First-principles data

r2SCAN+rVV10 predicts that NaMg2Zn2Sb3 (R-3m) has a bulk modulus of 34 GPa.
r2SCAN+rVV10 predicts that ordered Sr₀.₅Ca₀.₅SiP₂ (I4̄) has a bulk modulus of 63 GPa.